PET-OMAD-S (machine-learned potential) predicts that W3Nb2C2N3 (P3m1, #156) has a G_VRH of 189.5 GPa, a Hill-averaged Young's modulus of 478.1 GPa, a single-crystal elastic constant C11 of 568.0 GPa, a single-crystal elastic constant C12 of 199.3 GPa, a single-crystal elastic constant C13 of 196.8 GPa and a single-crystal elastic constant C33 of 694.4 GPa.
PET-OMAD-S (machine-learned potential) predicts that In4SrBa3N4 (I4mm, #107) has a G_VRH of 13.30 GPa, a Hill-averaged Young's modulus of 36.83 GPa, a maximum zone-centre phonon frequency ω_max of the modelled cell of 559.0 1/cm, a mixing energy relative to SrInN and BaInN in the P4/nmm structure of 13.99 meV atom⁻¹, a Poisson's ratio (Voigt–Reuss–Hill average) of 0.384 and a polycrystalline longitudinal sound velocity of 3.377 km s⁻¹.
SevenNet-l3i5 (machine-learned potential) gives MoNiAl2 (P4/mmm) (remark: doubtful: it relaxed to a cell whose proportions differ from the given one's by over 8%) a G_VRH of 48.56 GPa, a Hill-averaged Young's modulus of 132.2 GPa, a single-crystal elastic constant C11 of 229.1 GPa, a single-crystal elastic constant C12 of 117.1 GPa, a single-crystal elastic constant C13 of 146.6 GPa and a single-crystal elastic constant C33 of 163.8 GPa.
MACE-MPA-0 (machine-learned potential) predicts that Ba4Sn3O10 (I4/mmm) has a G_VRH of 66.05 GPa, a Hill-averaged Young's modulus of 166.6 GPa, a single-crystal elastic constant C11 of 210.0 GPa, a single-crystal elastic constant C12 of 63.45 GPa, a single-crystal elastic constant C13 of 71.36 GPa and a single-crystal elastic constant C33 of 215.2 GPa.
PET-OMat-S+D3(BJ) (machine-learned potential) predicts that BiIn3ZnTe4 (P1, #1) has a G_VRH of 15.23 GPa, a Hill-averaged Young's modulus of 38.26 GPa, a Poisson's ratio (Voigt–Reuss–Hill average) of 0.256, a polycrystalline longitudinal sound velocity of 2.759 km s⁻¹, a polycrystalline transverse sound velocity of 1.579 km s⁻¹ and a Debye temperature (elastic) of 161.1 K.
PET-OMat-S (machine-learned potential) predicts that ScNaTe2 (R-3m, #166) has a G_VRH of 18.55 GPa, a Hill-averaged Young's modulus of 46.63 GPa, a single-crystal elastic constant C11 of 65.03 GPa, a single-crystal elastic constant C12 of 17.74 GPa, a single-crystal elastic constant C13 of 19.46 GPa and a single-crystal elastic constant C33 of 47.19 GPa.
PBEsol predicts that W2MoSi (Ama2) has a G_VRH of 145.9 GPa, a Hill-averaged Young's modulus of 374.3 GPa, a Poisson's ratio (Voigt–Reuss–Hill average) of 0.282, a polycrystalline longitudinal sound velocity of 5.865 km s⁻¹, a polycrystalline transverse sound velocity of 3.229 km s⁻¹ and a Debye temperature (elastic) of 438.5 K.
PET-OMat-S (machine-learned potential) gives NbRuIrCo (Pmmm) a G_VRH of 139.1 GPa, a Hill-averaged Young's modulus of 353.4 GPa, a Poisson's ratio (Voigt–Reuss–Hill average) of 0.270, a polycrystalline longitudinal sound velocity of 5.801 km s⁻¹, a polycrystalline transverse sound velocity of 3.256 km s⁻¹ and a Debye temperature (elastic) of 446.8 K.
PET-MAD-S 1.6 (machine-learned potential) gives CaLa3Al8 (P3m1) a G_VRH of 34.69 GPa, a Hill-averaged Young's modulus of 85.99 GPa, a single-crystal elastic constant C11 of 102.1 GPa, a single-crystal elastic constant C12 of 30.07 GPa, a single-crystal elastic constant C13 of 37.92 GPa and a single-crystal elastic constant C33 of 80.34 GPa.
PET-OMat-S (machine-learned potential) predicts that Mo3Nb2Ti (Cmmm, #65) has a G_VRH of 45.27 GPa, a Hill-averaged Young's modulus of 126.0 GPa, a Poisson's ratio (Voigt–Reuss–Hill average) of 0.392, a polycrystalline longitudinal sound velocity of 5.422 km s⁻¹, a polycrystalline transverse sound velocity of 2.283 km s⁻¹ and a Debye temperature (elastic) of 301.2 K.
LDA predicts that potassium silyl (KSiH3) (P21/m, #11) has a G_VRH of 11.41 GPa, a Hill-averaged Young's modulus of 28.39 GPa, a Poisson's ratio (Voigt–Reuss–Hill average) of 0.244, a polycrystalline longitudinal sound velocity of 4.489 km s⁻¹ and a polycrystalline transverse sound velocity of 2.612 km s⁻¹.
MACE-MPA-0 (machine-learned potential) gives AuMgBa2 (P3m1, #156) a G_VRH of 6.45 GPa, a Hill-averaged Young's modulus of 16.44 GPa, a single-crystal elastic constant C11 of 22.69 GPa, a single-crystal elastic constant C12 of 9.29 GPa, a single-crystal elastic constant C13 of 6.79 GPa and a single-crystal elastic constant C33 of 19.09 GPa.
PET-OMat-S (machine-learned potential) gives BiLaNa2TeS3 (Pm, #6) a G_VRH of 18.98 GPa, a Hill-averaged Young's modulus of 47.94 GPa, a maximum zone-centre phonon frequency ω_max of the modelled cell of 238.9 1/cm, a mixing energy relative to Na2LaBiTe4 and Na2LaBiS4 in the P2/m structure of 8.874 meV atom⁻¹, a Poisson's ratio (Voigt–Reuss–Hill average) of 0.263 and a polycrystalline longitudinal sound velocity of 3.552 km s⁻¹.
PET-OMAD-S (machine-learned potential) predicts that CaSr2BN3 (P4/mmm, #123) has a G_VRH of 13.85 GPa, a Hill-averaged Young's modulus of 39.13 GPa, a single-crystal elastic constant C11 of 135.6 GPa, a single-crystal elastic constant C12 of 44.24 GPa, a single-crystal elastic constant C13 of 50.97 GPa and a single-crystal elastic constant C33 of 109.3 GPa.
PET-MAD-S 1.6 (machine-learned potential) gives TiCu2Li2S4 (I-42m, #121) a G_VRH of 20.38 GPa, a Hill-averaged Young's modulus of 52.84 GPa, a single-crystal elastic constant C11 of 94.30 GPa, a single-crystal elastic constant C12 of 26.62 GPa, a single-crystal elastic constant C13 of 28.10 GPa and a single-crystal elastic constant C33 of 50.87 GPa.
PET-OMAD-S (machine-learned potential) predicts that AgRuMo2 (P4mm, #99) has a G_VRH of 21.06 GPa, a Hill-averaged Young's modulus of 61.05 GPa, a single-crystal elastic constant C11 of 247.2 GPa, a single-crystal elastic constant C12 of 229.9 GPa, a single-crystal elastic constant C13 of 184.6 GPa and a single-crystal elastic constant C33 of 194.0 GPa.